Within BEEF-vdW, trigonal Mo3S3Se2Te (space group No. 156) (+0.8% uniaxial strain parallel to [1-100]) (remark: without LO-TO splitting) is found to have a highest optical phonon frequency at Γ of 432 cm⁻¹.

tetragonal LiAgIn2Se4 (space group No. 82) was studied in MACE-MPA-0+D3(BJ) (machine-learned potential), where its elastic constant C44 equals 19.83 GPa, its highest Γ-point phonon frequency of the simulation cell equals 362.3 cm⁻¹, its polycrystalline Poisson's ratio ν (Hill average) equals 0.363, its polycrystalline longitudinal sound velocity equals 3.366 km s⁻¹, its polycrystalline transverse sound velocity equals 1.559 km s⁻¹ and its elastic Debye temperature θD equals 175.2 K.

CaMgSe2 (space group C2/m) was studied in r2SCAN+D3(BJ) (remark: doubtful: it includes the strain energy of another functional's geometry), where its E_f equals -1.8 eV atom⁻¹.

rhombohedral BaSiF6 (space group No. 166) was studied in PBEsol (remark: without LO-TO splitting), where its highest optical phonon frequency at Γ equals 709 cm⁻¹.

trigonal Ga3BN3As (space group No. 156) was studied in PBEsol, where its compression modulus equals 165 GPa.

Within mTASK, tetragonal CuCd2InS4 (space group No. 121) is found to have a conduction-band effective mass of 0.20 m_0.

orthorhombic K2PtS2 (space group No. 71) (+2% equibiaxial strain in (010)) was studied in r2SCAN, where its low-frequency dielectric constant equals 9.

Ta3P5 (space group Cmcm) was studied in PET-MAD-S 1.6 (machine-learned potential), where its V/N equals 19 Å³/atom.